Q: What does HSE06 give for ordered Cd₀.₂Zn₀.₈Se₀.₈Te₀.₂ (space group R3m) (-0.8% equibiaxial strain in (11-20))?
A: The theoretical Eg is 0.67 eV.

Task: estimate the PET-OMat-S (machine-learned potential) result for Al₅IrNi₂Ru₂ (space group P4mm).
Answer: bulk elastic modulus 185 GPa

Q: What does r²SCAN give for Cd₃LiO₄Rb (space group Cm) (remark: without LO-TO splitting)?
A: The highest phonon wavenumber at q = 0 (without LO–TO splitting) is 519 cm-1.

Task: estimate the AM05 result for At₃CsRb₂ (space group P-3m1) (+0.5% equibiaxial strain in (0001)).
Answer: average volume per atom 58.6 Å3/atom